Calculated properties

Compound	Space group	Case	Method	Result
paramontroseite vanadium dioxide	Pnma, #62	Bi_V, substituted fraction x = 1/8	TM	DOS within ~0.4 eV of E_F 0.387 states/eV per atom; near-E_F spin polarization 89.86 %; net spin magnetic moment per cell 6 Bohr magnetons; maximum local spin moment 1.140 Bohr magnetons
HfZrTiN₃	P-6m2, #187	C_N (next to 3 Hf, 2 N and 3 Ti), substituted fraction x = 1/24	HSE06	DOS within ~0.4 eV of E_F 0.215 states/eV per atom
YAlGeO₅	Pbam, #55	Sn_Al, substituted fraction x = 1/4	PBEsol	theoretical largest energy gap near the Fermi level 3.271 eV; theoretical E_gap (HOMO-LUMO) 0.000 eV
RuCu8Al3	P3m1	Au substituting for Cu (site 1 of 8), 3.12% Au	vdW-DF3-opt2	DOS within ~0.4 eV of E_F 0.373 states/eV per atom